According to HSE06 on r2SCAN geometries, a Zn atom (bonded to 4 O at 1.94 to 2.11 Å) in amorphous InGaZnO_x (In/Ga/Zn molar ratio 4/1/1) (defect-free, melt-quenched sample 6) (remark: such values missed their lab check; a learned potential made the glass; the sign means little, as η is near 1) has a quadrupole coupling C_Q of ⁶⁷Zn of -18.5 MHz.

At the LAK on r2SCAN geometries level, an O atom (bonded to 1 In and 3 Zn; 2.79 Å from the defect) at an O vacancy with one H 2.2 Å away (charge -1; as H on metal; the missing O was bonded to 1 In and 3 Zn; the metals nearest to the vacant site are Zn at 1.5 Å, In at 1.9 Å, Zn at 2.4 Å, Zn at 2.5 Å and Zn at 3.7 Å) in amorphous InGaZnO_x (In/Ga/Zn molar ratio 2/1/2) (remark: such values missed their lab check; a learned potential made the glass; metals trap two of the electrons, and in HSE06 such forms are almost never as stable as charge +1) shows a quadrupole coupling C_Q of ¹⁷O of 4.25 MHz.

At the ωB97M-V//r2SCAN+rVV10 level, the reaction Sc* + 3 F* + HI(g) → Sc vacancy + ScF2I(g) + HF(g) at a top Sc atom (originally bonded to 6 F) on ScF3(100) at its sixfold site (1.62 nm² cell) (remark: r2SCAN+rVV10 missed its lab check on which materials etch; includes a rearrangement of the surface; the vacancy's form may be peculiar to r2SCAN+rVV10) shows an overall reaction energy per atom removed of 4.77 eV.

At the HSE06 hybrid DFT level, interstitial O near the interfaces of the ZrO2/SiO2/Si(001) structure (2.4 Å into the amorphous SiO2 from interface 3, the second interface of SiO2 with ZrO2, bonded to 2 Si at charge 0, bonded to 2 Si at charge -2) (remark: one site in one model; one charge is only metastable; the defect moves or rebonds away from this site; not converged with the cell's size; this method missed its lab check) shows a transition level above valence band of Si (-1/-2) of -1.29 eV, a transition level below conduction band of Si (-1/-2) of 2.41 eV, a transition level above valence band of amorphous ZrO2 (-1/-2) of 2.01 eV, a transition level below conduction band of amorphous ZrO2 (-1/-2) of 3.05 eV, a transition level above valence band of amorphous SiO2 (-1/-2) of 2.53 eV and a transition level below conduction band of amorphous SiO2 (-1/-2) of 4.95 eV.

At the r2SCAN+rVV10 level, rocksalt-structured Al0.67Sc0.33N with 2.08% of its cation sites taken by Zn and 2.08% by Hf (fully relaxed Al30Sc16HfZnN48 supercell, one special quasi-random structure) (remark: not checked against measurements) shows a lattice constant a of 4.232 Å.

According to r2SCAN molecular dynamics, the recoil ejection of SiH from the surface of initially bare Si(100), with buckled dimers (p(2×2)), then modified (added HBr: 0.8 per nm²) (kick along the outward normal to the group SiH as a whole, which has 3 Si-Si bonds to the surface and whose Si lies 2.02 Å below the highest atom, 1.18 nm² cell at 0 K, one trajectory after a recoil of 8.174 eV) has a rise of the SiH (at 100.93 fs) of 3.53 Å, a rise of the SiH (at 127.48 fs) of 4.00 Å, a rise of the SiH (at 161.19 fs) of 4.52 Å, a rise of the SiH (at 198.42 fs) of 5.00 Å and a rise of the SiH (at 260.73 fs) of 5.50 Å.

At the r2SCAN+rVV10 level, a loss peak (mostly the bend of OH bonded to Si) in the infrared difference spectrum (after less before, reacting groups only, field normal to the surface, 20 cm-1 line width) of the step O-H* + O-Ru(EtCp)* → (O)2Ru* + EtCpH (earlier: Ru(EtCp)(dmpd) binds at O-H and loses dmpd as Hdmpd; dmpd = 2,4-dimethylpentadienyl) on amorphous SiO2 with 4.1 OH/nm² (1.5 nm² per periodic cell) (remark: not checked against measurements; one small patch, and a learned potential made the glass; the product may have lower forms) shows an infrared intensity lost (per cell, as that of one line of the same height) of 9.7 km/mol.

At the HSE06 at r2SCAN's lattice level, the C-Be pair (C_O–Be_Ga) in monoclinic Ga2O3 (charge +1, at a 4-fold site of Ga, 4-fold site of Ga and a 3-fold site of O, C1 symmetry, local vibrational mode: the highest of 3, mainly a stretch of O-C) (remark: its lab check passed, but had no case like this) shows a harmonic wavenumber of 1497 cm-1.

At the ωB97M-V/C-PCM//B3LYP-D4 level, the Si–Ge bond oxidation reaction between SiH(OH)2-GeH3 (cluster representation of SiGe) and the aqueous H2O2/HCl system (microsolvated by 3 additional waters, 1 M etchant with its components preassociated, oxidation via a stepwise route) (remark: this method missed its lab check) shows a Gibbs energy of the product complex relative to the separated reactants (25 °C) of -468.4 kJ/mol.

At the ωB97M-V/SMD//B3LYP-D4 level, the aqueous cleavage of the Si-O bond of Si(C(CH3)3)(OH)2-OSiH3 (a cluster model of a low-k film or a silane's monolayer) by water (helped by H3PO4) (3 further explicit waters, etchant at 1 mol/L, associative path) (remark: this method missed its lab check) shows a Gibbs energy barrier at 25 °C (largest rise from the reactants or any minimum reached first) of 115.0 kJ/mol, a log10 of the Eyring rate per bond in s⁻¹ (25 °C, 1 mol/L of etchant) of -7.4 and a log10 of the second-order Eyring rate constant per bond in L mol⁻¹ s⁻¹ (25 °C, dilute limit) of -7.4.

According to HSE06 hybrid DFT, C on O's site next to Si on Zr's site in monoclinic ZrO2 [P21/c] (charge +3, spin 1/2, on the O site with 3 Zr at a mean 2.09 Å, about C1 symmetry, nucleus: C with 2 O at 1.33 to 1.37 Å, 1 Si at 1.85 Å and 1 Zr at 2.73 Å, part of the defect and with the most spin) has an isotropic ¹³C hyperfine coupling a of 109 MHz, an axial ¹³C hyperfine coupling b (A∥ = a + 2b) of 52.9 MHz, a net spin on the atom (in its Voronoi cell) of 0.548 electrons, a net s spin on the atom (in its PAW sphere) of 0.024 electrons and a net p spin on the atom (in its PAW sphere) of 0.266 electrons.

At the r2SCAN + T-matrix and Boltzmann transport level, a Zn interstitial (Zn_i) in cubic InAs [F-43m, cubic] (+2 charge state, 1 × 10²⁰ defects per cm³, excluding phonon scattering by free carriers) (remark: this method missed its lab check on dopants that give free carriers; the defect's scattering is probably a little low; the host's gap nearly or wholly closes in this functional) shows a mean phonon-defect scattering rate (0.5 THz) of 0.051 ns⁻¹, a mean phonon-defect scattering rate (1 THz) of 4.5 ns⁻¹, a mean phonon-defect scattering rate (1.5 THz) of 53 ns⁻¹ and a mean phonon-defect scattering rate (2 THz) of 36 ns⁻¹.

At the HSE06 on r2SCAN geometries level, the 12 Zn atoms in Ga-Zn-O in the amorphous phase (Ga:Zn at. ratio 5:1) (defect-free, melt-quenched sample 4) (remark: such values missed their lab check; a learned potential made the glass) shows a mean size of the quadrupole coupling C_Q of ⁶⁷Zn (over all) of 23.9 MHz, a mean size of the quadrupole coupling C_Q of ⁶⁷Zn (over the 8 bonded to 4 O) of 25.0 MHz and a mean size of the quadrupole coupling C_Q of ⁶⁷Zn (over the 3 bonded to 5 O) of 12.4 MHz.

At the r2SCAN ΔSCF level, the Ti-Si pair (Ti_Si–Si_C) in 4H-SiC (4H polytype, charge 0, on the C site with 4 Si at 1.89 Å and the Si site with 4 C at 1.88 to 1.89 Å, atom: Si with 3 Si at 2.17 to 2.18 Å and 1 Ti at 2.35 Å, part of the defect) (remark: such values missed their lab check; the frozen core may make Si's shifts 10 to 20% too large) shows a core-level Si 2p binding-energy shift (relative to the mean over Si's sites in the perfect crystal) of -3.29 eV, an initial-state part of the Si 2p shift (relative to the mean over Si's sites in the perfect crystal) of -2.85 eV and a final-state (screening) part of the Si 2p shift (relative to the mean over Si's sites in the perfect crystal) of -0.44 eV.

At the r2SCAN+rVV10 level, the reaction AsH2C(CH3)3(g) → AsHC(CH3)3* + H* (dissociative adsorption; AsHC(CH3)3 goes to the Ga atom and H to the As atom) at two bonded surface atoms (bare Ga and bare As) on GaAs(110) clean surface (in-plane supercell area 1.35 nm²) (remark: this method missed its lab check on barriers) shows an activation barrier (from the adsorbed state) of 1.21 eV, a transition-state energy (relative to the separated reactants) of 0.19 eV and a reverse barrier of 1.00 eV.

At the r2SCAN meta-GGA level, the Sr-N pair (Sr_La–N_O) in rhombohedral perovskite LaAlO3 (in the q = +2 charge state) (remark: such values missed their lab check, which had only other elements) shows an initial-state Al 2p binding-energy shift from the perfect crystal (one atom 2.3 Å from the defect's centre) of 0.09 eV, an initial-state Al 2p binding-energy shift from the perfect crystal (one atom 2.7 Å from the defect's centre) of 0.31 eV and an initial-state La 3d binding-energy shift from the perfect crystal (one atom 2.9 Å from the defect's centre) of -0.47 eV.

According to r2SCAN-D4/SMD//B3LYP-D4, Hf-O bond scission in Hf(OSiH3)2(OH)-OSiH3 (Hf silicate cluster model) by aqueous HF in the presence of H3O⁺ (3 further explicit waters, etchant at 1 mol/L, its parts already together, a second alternative to the lowest path found, a path on which the metal first binds the new group) (remark: this method missed its lab check; the metal has fewer neighbors than in many solids, so may react far more easily than its film; the metal may hold too few waters; ωB97M-V's barriers on metals are below measured ones; forms with a further bridge, which can be much lower, were left out) has a Gibbs energy barrier at 25 °C (largest rise from the reactants or any minimum reached first) of 37.0 kJ/mol.

According to ωB97M-V//ωB97X-D3(BJ), the post-reaction complex of the ligand exchange ScBr3 + In(CH3)3 → Sc(CH3)Br2 + In(CH3)2Br in the gas phase (multiplicity: singlet) (remark: not checked against measurements) has an enthalpy at 298 K relative to the separated reactants of -134.1 kJ/mol.

At the r2SCAN meta-GGA level, Re-doped Σ5 (210)[001] symmetric tilt grain boundary of bcc W (0.90 nm² per solute atom) (remark: only its sign was checked against measurements) shows a Rice-Wang change in the work of separation per solute atom (negative if embrittling) (solute left where the cleavage finds it) of 0.17 eV and a change in the work of separation per area (solute left where the cleavage finds it) of 0.03 J/m².

According to r2SCAN+rVV10, the reaction O-H* + O-SiCl3* → (O)2SiCl2* + HCl (later ligand exchange; following O-H* + SiCl4 → O-SiCl3* + HCl; the grafted Si is bonded to two O of the surface) on monoclinic HfO2(-111) bearing 2.3 terminal OH and 2.3 bridging OH per nm² (hydroxylated) (A_cell = 1.31 nm²) (remark: this method missed its lab check on barriers; other bonds change too; the forward barrier counts from a state in which a bond has already changed; the path ends above the lowest product, and the step's own rise may be far lower; the saddle may be that of another motion) has an overall barrier (largest rise from any state to a later one, desorption included) of 1.64 eV.

According to harmonic transition-state theory on rev-vdW-DF2, the surface reaction Ni(CH2CHCH2)(ads) + O(ads) → Ni(ads) + CH2CHCH2O(ads) on Ni(111) (remark: this method missed its lab check on barriers; only an estimate, as no saddle converged) has a log10 of the forward rate constant in s⁻¹ (200 °C, per site at unit coverages) of -3.5, a log10 of the forward rate constant in s⁻¹ (300 °C, per site at unit coverages) of -0.8, a log10 of the forward rate constant in s⁻¹ (400 °C, per site at unit coverages) of 1.1 and a log10 of the backward rate constant in s⁻¹ (300 °C, per site at unit coverages) of 7.4.

According to DFT (PBEsol), a Fe interstitial (Fe_i) in C [Fd-3m, cubic] (in the q = +2 charge state) (remark: from a small supercell, whose images affect the defect strongly) has a distance from Fe to C (the 3 nearest C) of 1.76 Å, a stretching force constant between Fe and C (the 3 nearest C) of 23.1 eV/Å², a distance from Fe to C (the 4th nearest C) of 1.77 Å, a stretching force constant between Fe and C (the 4th nearest C) of 20.2 eV/Å², a distance from Fe to C (the 5th to 7th nearest C) of 1.89 Å and a stretching force constant between Fe and C (the 5th to 7th nearest C) of 14.6 eV/Å².

According to r2SCAN+rVV10//rev-vdW-DF2, N(CH3)2(ads) → CH3NCH2(ads) + H(ads) on Al3Ti(110) (Al termination, C precoverage 11.4 nm⁻²) (slab cell with a surface area of 1.4 nm²) (remark: not checked against measurements; the surface itself rearranges; an adsorbed state may be short-lived; may include a further rebuilding of the surface) has a reaction energy (each species adsorbed separately) of 0.35 eV.

According to r2SCAN on r2SCAN+rVV10 geometries, a surface Al atom (bonded to F and 3 N; 1.7 Å below the adsorbate-free surface's top heavy atom) beside reacted SiMe3Cl (split into C3H9Si (on F) and Cl (on Al)) on AlN(0001) with 0.75 F per top-layer Al atom (adsorbed at an areal density of 1.00/nm²) (remark: the slab has an unscreened polarization field; other products may be lower) has a Bader charge of Al (ground state) of 2.43 e and a Bader charge of Al (with the core hole, counting its charge) of 2.78 e.

According to HSE06 on r2SCAN geometries, an O atom (bonded to 3 In and 1 Zn at 1.98 to 2.32 Å) in amorphous In-Zn oxide (In:Zn = 5:1) (defect-free, quenched sample 5) (remark: such values missed their lab check; a learned potential made the glass) has a quadrupole coupling C_Q of ¹⁷O of 1.98 MHz.

According to B3LYP-D4/C-PCM, the first transition state for In-O bond cleavage by HF with H3O⁺ in the In2O3 cluster model InCl2(H2O)-OIn(OH)2(H2O) in water (3 further explicit waters, etchant at 1 mol/L, its parts already together, a path on which the metal first binds the new group; at this point: In-F forms) has a In-O distance (bond to the leaving group) of 2.122 Å, a magnitude of the imaginary frequency of 98 cm-1, a In-F distance (forming bond) of 2.830 Å and an angle between the forming bond and the bond to the leaving group of 75 degrees.

According to binary-encounter-Bethe (BEB) theory on G0W0 levels//ωB97X-D3(BJ), gaseous GeClBr3 (name: tribromochlorogermane) (remark: not checked against measurements) has a total electron-impact ionization cross section at 12 eV of 0.415 Å², a total electron-impact ionization cross section at 15 eV of 3.35 Å², a total electron-impact ionization cross section at 20 eV of 8.26 Å², a total electron-impact ionization cross section at 30 eV of 14.3 Å², a total electron-impact ionization cross section at 50 eV of 18.3 Å² and a total electron-impact ionization cross section at 70 eV of 18.6 Å².

According to HSE06 on r2SCAN geometries, an O atom (bonded to 1 Ga and 2 Zn at 1.80 to 1.96 Å) (the higher in coupling of 2 such) in Ga-Zn-O in the amorphous phase (Ga:Zn at. ratio 1:1) (defect-free, melt-quenched sample 7) (remark: such values missed their lab check; a learned potential made the glass) has a quadrupole coupling C_Q of ¹⁷O of 5.83 MHz.

At the rev-vdW-DF2 level, the conversion of Al(CH3CH(CH2)CH3)2* and RuCl4* into Al(CH3CH(CH2)CH3)2Cl* and RuCl3* on aluminum/ruthenium-terminated RuAl(110) (remark: this method missed its lab check) shows an activation barrier from the separately adsorbed reactants of 0.80 eV.

At the HSE06 hybrid DFT level, a substitutional Cd impurity (Cd_Ge) in diamond-cubic Ge [Fd-3m, cubic] (at the measured lattice, charge -1, spin 1/2, about Cs symmetry, nucleus: Ge with 3 Ge at 2.42 to 2.43 Å and 1 Cd at 2.51 Å, 4.15 Å from the atom with the most spin) (remark: probably depends on the cell's size; sensitive to the k-mesh; rough, as it's sensitive to the k-mesh; the isotropic part lacks core polarization) shows a principal ⁷³Ge hyperfine value (smallest in size) of 3.19 MHz, a principal ⁷³Ge hyperfine value (middle in size) of 3.97 MHz and a principal ⁷³Ge hyperfine value (largest in size) of 4.11 MHz.

According to PW6B95-D3(BJ)//ωB97X-D3(BJ), the reaction of In(CH3)F2 with HF to form InF3 and CH4 in the gas phase has a reaction enthalpy at 298 K of -30.7 kJ/mol.

According to HSE06 on r2SCAN geometries, an O atom (bonded to 4 In; 3.07 Å from the defect) at an O vacancy holding one H (charge +1; as H on metal; the missing O was bonded to 3 In and 1 Ga; nearest metals Ga at 1.9 Å, In at 2.3 Å, In at 2.5 Å, In at 2.8 Å and In at 3.5 Å) in amorphous InGaZnO_x (In/Ga/Zn molar ratio 10/1/1) (remark: such values missed their lab check; a learned potential made the glass) has a quadrupole coupling C_Q of ¹⁷O of 1.89 MHz.